First-principles data

Crystal; Space group; Case; Method; Remark; Formation energy [eV/atom]
BaSrMoWO6; P4mm; 1 + 1 superlattice; PBE; doubtful: it includes the strain energy of another functional's geometry; -2.36
Zr4CN3; C2/m; -; r²SCAN; -; -1.80
Ca2 Cs1 Rb1 Te6 Y2; Amm2; 1 + 1 superlattice; revTPSS; doubtful: it includes the strain energy of another functional's geometry; -1.39
MoNiCuAl; Pmmm; -; PET-OMat-S (machine-learned potential); -; -0.05
B4 Co1 Fe1 Ni2; Pmm2; 2 + 2 superlattice; SevenNet-l3i5 (machine-learned potential); -; -0.30
Bi1 S3 Sb1; -; 2D form; PET-MAD-S 1.6+D3(BJ) (machine-learned potential); -; -0.35
As1 Nb1 P1 Ta1; Pmm2; 1 + 1 superlattice; PET-OMat-S (machine-learned potential); -; -0.77
Mo2AsPO; P2/m; 1 + 1 superlattice; LDA; -; -0.63
C1 Hf2 Mo2 N3; P3m1; -; r²SCAN; doubtful: it includes the strain energy of another functional's geometry; -0.79
Mg3 O2 Se1; P3̄m1; -; SCAN; doubtful: it includes the strain energy of another functional's geometry; -2.16
ordered SnS₁.₅Se₀.₅; P3m1; -; optB88-vdW; -; -0.40
Li2 S2 V1; Fmm2; -; SevenNet-l3i5 (machine-learned potential); -; -0.94